crystal	symmetry	case	method	remark	result
gaseous CdBr	-	name: cadmium monobromide	ωB97M-V without VV10//ωB97X-D3(BJ)	not checked against measurements	rotationally averaged electronic polarisability in the static limit 9.93 Å^3
monoclinic HfO2	-	H_i, in its lowest form at each charge	DD-r2SCAN	not checked against measurements	(−/+) transition level above the valence band 4.52 eV; dε(+1/-1)/dP, referenced to the VBM 15 meV/GPa; pressure coefficient of the depth of the (+1/-1) charge transition level below the conduction band edge -7 meV/GPa
a-SiO2 with 4.1 surface OH sites per nm²	-	etch step (*O)3Si(OH) + HCOOH(g) → (*O)2Si(OCHO)(OH) + *OH (HCOOH breaking the Si-O back bond), at the Si that starts bonded to O at 1.59, O at 1.62, O at 1.64 and O at 1.65 Å, whose 1.62 Å bond breaks, 1.45 nm² cell	transition-state theory on HSE06-D3(BJ)//r2SCAN+rVV10 with a CCSD(T) cluster correction	r2SCAN+rVV10 missed its lab check on barriers; one patch of a glass that a learned potential made; one site of one small amorphous model; the saddle may be that of another motion; the surface is metastable, as it has a lower form	log₁₀[r(1 Torr, 250 °C)/s⁻¹] for reaction from the gas phase (r per free site) -5.0; log₁₀[r(1 Torr, 600 °C)/s⁻¹] for reaction from the gas phase (r per free site) -2.5; log10(k/s⁻¹) for barrier crossing from the adsorbed state at 25 °C -12.2; log10(k/s⁻¹) for barrier crossing from the adsorbed state at 250 °C -1.7; log10(k/s⁻¹) for barrier crossing from the adsorbed state at 600 °C 4.0
lone Rh ad-atom directly on AlN(10-10), with no layer in between	-	-	PBEsol	the same calculation in r2SCAN+rVV10 missed its lab check on metal adatoms	adsorption energy relative to the free atom (negative = bound) -4.083 eV
bare W(110)	-	reaction Hf(NMe2)4 → C8H23HfN4* + H* (by C-H scission; Hf(NMe2)4 = tetrakis(dimethylamido)hafnium) at a full inhibitor layer of trimethoxy(phenyl)silane (bound by SiPh(OMe)3 → SiC9H13O3* + ½ H2; 1.3 per nm²), 1.48 nm² cell	rev-vdW-DF2//r2SCAN+rVV10	not checked against measurements; other bonds change too	adsorbed-product state energy with respect to the isolated reactants -1.37 eV
splitting of surface-bound Ti(C6H6)2 into surface-bound Ti(C6H6) and C6H6 on the Si-terminated (210) face of TiSi (b shortest, a longest)	-	-	rev-vdW-DF2	this method missed its lab check; DFT didn't follow the whole path	E_TS − E_IS, with the adsorbed reactant as initial state 0.58 eV; TS energy vs. gas-phase reactant -0.45 eV
the gas-phase dissociative electron attachment e⁻ + CHF=CF → CHF + CF⁻	-	parent molecule: 1,2-difluorovinyl radical	CCSD(T)//ωB97X-D3(BJ)	not checked against measurements	thermodynamic threshold (T = 0 K) 3.93 eV
the Σ31 (651)[-111] symmetric tilt grain boundary in fcc Cu	-	-	r2SCAN + Landauer transport	this method missed its lab check	RA 0.0933 fΩ m²; mean electron reflectivity 9.81 %; areal Landauer conductance 1.052 ×10¹⁵ S/m²
gaseous GaHEt	-	name: ethylhydridogallium	ωB97X-D3(BJ)	-	Ga–H interatomic distance (central atom to ligand) 1.600 Å; Ga–C interatomic distance (central atom to ligand) 1.994 Å; angle C-Ga-H 119 deg
L12 ZrPt3	Pm-3m	r2SCAN structure	r2SCAN + Boltzmann transport with a constant relaxation time	this method missed its lab check on Hall coefficients for a constant mean free path; the mean Hall coefficient's sign depends on the scattering that is assumed	weak-field ordinary Hall coefficient at 295 K 24.7 ×10⁻¹⁰ m³/C
H3O⁺-mediated In–P bond hydrolysis in In(OH)2(H2O)–PH2 (InP cluster model) in aqueous solution	-	3 further explicit waters, etchant at 1 mol/L, hydrolysis	r2SCAN-D4/SMD//B3LYP-D4	this method missed its lab check; the metal has fewer neighbors than in many solids, so may react far more easily than its film; the metal may hold too few waters; ωB97M-V's barriers on metals are below measured ones	Gibbs free energy barrier at 25 °C (largest rise from the reactants or any preceding minimum) 85.4 kJ/mol; base-10 logarithm of the per-bond Eyring rate in s⁻¹ at 25 °C and an etchant concentration of 1 mol L⁻¹ -2.2
HfF4(100) with a single extra HfF4 formula unit	-	added Hf atom (originally bonded to 6 F) carrying 1 TMEDA (TMEDA = tetramethylethylenediamine), 1.52 nm² cell	r2SCAN+rVV10	-	Bader charge of the Hf atom 2.83 e; total ligand charge from Bader analysis 0.30 e; displacement of the Hf atom away from the surface 0.09 Å; shortest hafnium–surface bond length 2.02 Å; remaining back-bond count of the Hf atom to the surface 4
TaC (B1) Σ3(11-1)/(-1-15)[1-10] ATGB	-	-	r2SCAN	not checked against measurements	separation energy per unit area with respect to the crystal's relaxed free surfaces 4.67 J m-2; W_sep (perfect crystal, cleaved on the boundary planes) 6.74 J m-2
free pair of neutral tin atoms	-	lowest electronic state found, relative to the separate atoms	scalar-relativistic CCSD(T)	not checked against measurements	interatomic potential at 1.5 Å 31.03 eV; interatomic potential at 1.6 Å 19.90 eV; interatomic potential at 1.8 Å 7.529 eV; interatomic potential at 2 Å 1.954 eV; interatomic potential at 2.2 Å -0.518 eV; interatomic potential at 2.4 Å -1.761 eV
cubic AsGa	F-43m, No. 216	in biaxial tension in (111), equal strains in the plane, free along its normal	r2SCAN	-	ΔV/V_0 at 12% biaxial strain 20.3 %; ΔV/V_0 at 14% biaxial strain 23.8 %; ΔV/V_0 at 16% biaxial strain 27.4 %; ΔV/V_0 at 18% biaxial strain 31.2 %; ΔV/V_0 at 20% biaxial strain 34.9 %; ΔV/V_0 at 22% biaxial strain 38.8 %
Si adatom on the ThSi2-type LaSi2(101) surface with Si termination	-	ideal cut	PBEsol	the same calculation in r2SCAN missed its lab check on pure metals' adatoms; its lowest form is Si vacancy plus 2 × Si adatom; a lower path may exist; another, rearranged cut of this plane is lower; this ideal face wouldn't be stable in equilibrium	migration energy E_m for motion along [010] 0.77 eV; ΔE_mig (∥ [010], relative to lowest metastable state on path) 0.70 eV; migration barrier across [010] 1.75 eV; migration barrier across [010] relative to the lowest metastable state on the path 1.69 eV
clean Ru(0001)	-	C atom (bonded to 2 H and 2 C; one of 2 alike) of intact adsorbed BuSH, coverage 0.99 per nm²	r2SCAN ΔSCF on r2SCAN+rVV10 geometries	not checked against measurements; at best metastable, as a reacted form is lower	initial-state part of the C 1s shift (relative to C bonded to 2 H and 2 C in gaseous BuSH, 1.52 and 1.53 Å from its heavy neighbours, after adding the adsorbate-free surface's work function) 0.97 eV
the aqueous oxidation of the Si-C bond of Si(OH)3-CH2SiH3 (a cluster model of SiC or SiCO) by H2SO5	-	3 further explicit waters, etchant at 1 mol/L, its parts already together, multistep oxidation	B3LYP-D4/C-PCM	this method missed its lab check	Gibbs free energy increase at 25 °C between the two points that define the ωB97M-V barrier 121.7 kJ/mol
CH3C(O)CHC(CH2)O on Co(0001)	-	-	rev-vdW-DF2	this method missed its lab check	formation energy referenced to gas-phase CH4, H2O and H2 4.45 eV
the reaction CHCHCHCHCCHC* + O* → CCHCHCHCCHC* + OH* on Ir(111)	-	-	optB88-vdW//rev-vdW-DF2	not checked against measurements	reaction energy relative to isolated adsorbed species, without coadsorbate interactions 0.16 eV
amorphous In-Ga-Zn oxide (In:Ga:Zn = 4:2:3)	-	In atom (bonded to 6 O at 2.09 to 2.33 Å), defect-free, quenched sample 3	r2SCAN	such values missed their lab check, which had only other elements; a learned potential made the glass	QCC C_Q for In-115 214 MHz; electric-field-gradient (EFG) asymmetry η 0.75
gaseous IrO2Br2	-	name: dibromodioxoiridium	ωB97X-D3(BJ)	-	Ir–O interatomic distance (central atom to ligand) 1.703 Å; Ir–Br interatomic distance (central atom to ligand) 2.359 Å; Br–Ir–Br angle 90 deg; smallest Br–Ir–O bond angle 110 deg; largest Br–Ir–O bond angle 111 deg; O–Ir–O angle 121 deg
HfF⁻ + NH3 channel of dissociative attachment to HfF(NH3) in the gas phase	-	-	PBE0-D3(BJ)//ωB97X-D3(BJ)	not checked against measurements	thermodynamic threshold (T = 0 K) 0.73 eV
otherwise clean Si(001)-2×1 with one Sb atom replacing the atom at the nearest equivalent top site not bonded to the site	-	reaction H* + H* → H2(g) (recombinative desorption) at the two atoms of one dimer (Si-H and Si-H), 2.36 nm² cell	r2SCAN+rVV10	-	zero-point correction to the activation barrier -0.10 eV; ZPE contribution to the reaction energy, taken to the separated products -0.16 eV
TaI5 + SiH2Cl2 → Ta(SiHCl2)I4 + HI (silylation, gas phase)	-	-	PW6B95-D3(BJ)//ωB97X-D3(BJ)	not checked against measurements	activation enthalpy at 298 K relative to the separated reactants on the singlet surface 87.0 kJ/mol
V_N defect in the interface region of SiO2 on GaN(1-100)	-	0.6 Å into the GaN from interface 2, at a site bonded to 3 Ga + 1 Si	HSE06	one site in one model	net spin polarization N↑ − N↓ in charge state -1 0.00 μ_B; minimum cross-vacancy Si-Ga distance, q = -1 2.52 Å
H-passivated InN(0001), except at the reaction site	-	reaction GaH(g) + NH2* → NH(GaH2)* (insertion in a surface bond) at a surface In atom, H on three top atoms in four, a neighbouring In bears H, 1.30 nm² cell	transition-state theory on RPBE//r2SCAN+rVV10	not checked against measurements; a lower path may exist; the surface rearranged as it relaxed	log10(k/s⁻¹) from the adsorbed state at 400 °C -4.5; log10(k/s⁻¹) from the adsorbed state at 550 °C -1.2; log10(k/s⁻¹) from the adsorbed state at 700 °C 1.1
CoSi2(110) slab with Co/Si termination and an OH adsorbate layer	-	1.21 nm² cell	RPBE//rev-vdW-DF2	not checked against measurements	ΔE_f per adsorbate at 0.8 nm^-2 vs. H2O(g) and H2(g), mean -0.60 eV; ΔE_f per adsorbate at 3.3 nm^-2 vs. H2O(g) and H2(g), mean -0.52 eV; ΔE_f per adsorbate at 8.2 nm^-2 vs. H2O(g) and H2(g), mean -0.46 eV; ΔE_f per adsorbate at 13.2 nm^-2 vs. H2O(g) and H2(g), mean -0.35 eV
gaseous ZrOI2	-	name: diiodooxozirconium	binary-encounter-Bethe (BEB) theory on Hartree-Fock orbitals with an ωB97M-V threshold	not checked against measurements; Hartree-Fock's electronic state may differ from DFT's	maximum total electron-impact ionization cross section 15.1 Å²; energy of the electron-impact ionisation cross-section maximum 61 eV
otherwise clean Si(111)-2×2 with adatoms	-	reaction Cl* + H* → HCl(g) (recombinative desorption) at an adatom and the nearest rest atom (Ge-Cl and Ge-H), 1.54 nm² cell	RPBE//r2SCAN+rVV10	not checked against measurements	E_rxn to fully separated products 1.20 eV; ΔE(ads. products), pre-desorption reaction energy 1.63 eV; desorption energy E_des (gaseous product) -0.43 eV
InGaZnO4 in the amorphous state	-	Ga atom (bonded to 4 O; 3.65 Å from the defect) at interstitial H (charge -1; as H on metal; nearest metals Zn at 1.7 Å, Zn at 1.8 Å, Ga at 3.0 Å, Ga at 3.0 Å and Zn at 3.2 Å)	r2SCAN	not checked against measurements; a learned potential made the glass; usually not the lowest form at this charge; without the cell's charged background, about 0.2 eV higher per unit of positive charge; with the core hole its sign may differ	Ga 1s BE shift (initial state only) vs. mean Ga BE of the defect-free film 0.04 eV; initial-state Ga 1s core-level shift (CLS) from the same atom's binding energy in the pristine structure -0.11 eV
aqueous [Fe(CH3N5)(OH)2(H2O)3]⁺ ion	-	octahedral, sextet, ligand bound by 1 ring N, protonated at ring N; ligand, in any protonation state: 5-aminotetrazolate	B3LYP-D4/C-PCM with 12 explicit outer waters	-	mean coordination bond length ⟨Fe–N(ring)⟩ 2.134 Å; average Fe–OH bond length 1.923 Å; mean Fe–O(H2O) bond length 2.152 Å; hydrogen-bond number N_HB (donor: solute, acceptor: outer waters) 7; H-bond count with outer waters (solute as acceptor) 4